DFT results

r²SCAN run on amorphous multicomponent oxide with In, Ga and Zn cations in a mole ratio of 2:3:1, O atom (bonded to 1 In and 2 Ga; 2.81 Å from the defect) at an O vacancy holding one H (charge +1; as H on metal; the missing O was bonded to 1 In, 2 Ga and 1 Zn; nearest metals Ga at 2.0 Å, Zn at 2.1 Å, In at 2.3 Å, Ga at 2.4 Å and Ga at 3.4 Å) (remark: not checked against measurements; a learned potential made the glass; includes a lasting rearrangement of the glass; without the cell's charged background, about 0.2 eV higher per unit of positive charge; with the core hole its sign may differ) finished: initial-state O 1s binding-energy shift (relative to its element's mean in the defect-free film) = 0.20 eV, initial-state O 1s binding-energy shift (relative to the same atom without the defect) = -0.03 eV
r²SCAN run on amorphous In-Ga mixed oxide with a molar In-to-Ga ratio of 2:1, O atom (bonded to 4 In; 3.56 Å from the defect) at an O vacancy (charge +2; the missing O was bonded to 2 In and 1 Ga; nearest metals Ga at 2.0 Å, In at 2.0 Å, In at 2.5 Å, In at 3.4 Å and In at 3.4 Å) (remark: not checked against measurements; a learned potential made the glass; without the cell's charged background, about 0.2 eV higher per unit of positive charge; with the core hole its sign may differ) finished: initial-state O 1s binding-energy shift (relative to its element's mean in the defect-free film) = 0.35 eV, initial-state O 1s binding-energy shift (relative to the same atom without the defect) = -0.12 eV